## thermal ALD of Cu on Cu(111) from Cu(P(CH3)3)Cp, then HI, then H2, doses: 10 Pa for 2 s then 100 Pa for 10 s then 100 Pa for 10 s, with 5 s purges
a mean-field microkinetic model on optB88-vdW//rev-vdW-DF2 (worse than guessing on published processes) results
remark: this model missed its lab check; the precursor already loosens a ligand as it lands; the model has no sink for the precursor's carbon, so any that stays limits growth; self-limited growth
net Cu loading per cycle at T = 100 °C: 0.49 atoms/nm²
net Cu loading per cycle at T = 200 °C: 3.3 atoms/nm²
net Cu loading per cycle at T = 300 °C: 3.4 atoms/nm²
net Cu loading per cycle at T = 400 °C: 4.1 atoms/nm²